First-principles data

Task: estimate the SevenNet-0+D3(BJ) (machine-learned potential) result for ordered MgS0.5Se0.25Te0.25 (Amm2, no. 38).
Answer: ΔH_f -1.23 eV per atom

Task: estimate the PET-OMat-S (machine-learned potential) result for Be2Zn3S3Se2 (R3m, no. 160).
Answer: ΔH_f -0.79 eV per atom

Q: What does PBEsol give for ordered Ge0.2Si0.8C (I-4m2, no. 119)?
A: The ΔH_f is -0.14 eV per atom.

Q: What does r2SCAN+D3(BJ) give for Mg3S2Se (Immm, no. 71) (remark: doubtful: it includes the strain energy of another functional's geometry)?
A: The ΔH_f is -1.66 eV per atom.

Q: What does r2SCAN+rVV10 give for Ga4NP3 (P3m1, no. 156)?
A: The ΔH_f is -0.36 eV per atom.

Task: estimate the OFR2 result for ScHf5 intermetallic (P-62m, no. 189).
Answer: ΔH_f -0.01 eV per atom

Task: estimate the LAK result for ordered TaSi0.5Ge0.5 (Amm2, no. 38).
Answer: ΔH_f -0.14 eV per atom

Task: estimate the WC result for SrMg4 intermetallic (I4/m, no. 87) (remark: doubtful: it includes the strain energy of another functional's geometry).
Answer: ΔH_f -0.03 eV per atom

Q: What does r²SCAN give for MgAuPtAl intermetallic (F-43m, no. 216)?
A: The ΔH_f is -0.72 eV per atom.

Q: What does r²SCAN give for ScZn2GaAl (Imm2)?
A: The ΔH_f is -0.36 eV per atom.

Task: estimate the rVV10 result for Al3As3Si3Se2S (P31m, no. 157).
Answer: ΔH_f -0.44 eV per atom

Q: What does AM05 give for lithium silver sulfide (LiAgS) (F-43m, no. 216)?
A: The ΔH_f is -0.63 eV per atom.

Task: estimate the LDA result for cesium cadmium gallium selenide (CsCd2GaSe4) (I-42m, no. 121).
Answer: ΔH_f -0.64 eV per atom

Q: What does LDA give for ordered CaI1.25Cl0.75 (Cm, no. 8) (remark: doubtful: it includes the strain energy of another functional's geometry)?
A: The ΔH_f is -2.19 eV per atom.

Q: What does SevenNet-0 (machine-learned potential) give for V5Ru intermetallic (Cmmm, no. 65) (remark: doubtful: it relaxed to a cell whose proportions differ from the given one's by over 8%)?
A: The ΔH_f is -0.19 eV per atom.

Q: What does PBEsol give for indium gallium aluminum arsenide (InGaAlAs3) (Cm, no. 8)?
A: The ΔH_f is -0.31 eV per atom.

Task: estimate the PBEsol result for ordered Mg0.5Cd0.5Sc4Zr (I4/mmm, no. 139).
Answer: ΔH_f -0.05 eV per atom

Task: estimate the r²SCAN result for PtAuNi2Si2 (P3m1).
Answer: ΔH_f -0.30 eV per atom

Task: estimate the r2SCAN+rVV10 result for TiMo2Al9 intermetallic (Fmmm, no. 69).
Answer: ΔH_f -0.38 eV per atom

Task: estimate the SCAN result for IrPdSi2 (Pmn21) (remark: doubtful: it includes the strain energy of another functional's geometry).
Answer: ΔH_f -0.71 eV per atom

Task: estimate the mBEEF result for Rb2NaMgF6 (Fm-3m).
Answer: ΔH_f -2.94 eV per atom

Q: What does LDA give for PdPtNi8 intermetallic (P4/m, no. 83) (remark: doubtful: it includes the strain energy of another functional's geometry)?
A: The ΔH_f is 0.02 eV per atom.

Q: What does r2SCAN+D3(BJ) give for Pt4Zn intermetallic (I4/m, no. 87)?
A: The ΔH_f is -0.26 eV per atom.

Q: What does rSCAN give for GaAuBi2 intermetallic (R3m, no. 160) (remark: doubtful: it includes the strain energy of another functional's geometry)?
A: The ΔH_f is 0.11 eV per atom.

Q: What does PET-MAD-S 1.6 (machine-learned potential) give for In5Sb3Se3 (Pmm2, no. 25)?
A: The ΔH_f is -0.40 eV per atom.

Q: What does PBEsol give for yttrium aluminum oxide (YAlO3) (P3m1, no. 156)?
A: The ΔH_f is -3.09 eV per atom.
In the lab, YAlO3 (perovskite, Pnma) shows a formation enthalpy of -1813.4 kJ/mol (298 K).

Q: What does r2SCAN+D3(BJ) give for W2SeS2Te (P1)?
A: The ΔH_f is -0.65 eV per atom.

Task: estimate the LAK result for titanium ruthenium carbide (TiRu3C) (Pm-3m, no. 221).
Answer: ΔH_f -0.28 eV per atom

Task: estimate the TM result for Ta4CoP (I422) (remark: doubtful: it includes the strain energy of another functional's geometry).
Answer: ΔH_f -0.63 eV per atom

Task: estimate the r²SCAN result for strontium yttrium silver selenide (SrYAgSe3) (Cmcm, no. 63).
Answer: ΔH_f -1.75 eV per atom

Task: estimate the r²SCAN result for zirconium nickel antimonide (ZrNi2Sb) (P6_3/mmc, no. 194).
Answer: ΔH_f -0.59 eV per atom

Q: What does mBEEF give for AlIn2Se2P2 (C2/m, no. 12)?
A: The ΔH_f is -0.17 eV per atom.